HSE06 hybrid DFT run on wolframite-type MoMgO4, Nb at the Mo position finished: E(0/−) - E_VBM = 1.08 eV, E_CBM - E(0/−) = 2.86 eV
r2SCAN meta-GGA run on beta-Mo3Gd2O12 [P-421m], neutral O monovacancy, 8f site at (0.0, 0.23, 0.7), O-rich conditions finished: defect formation enthalpy ΔH_f = 5.09 eV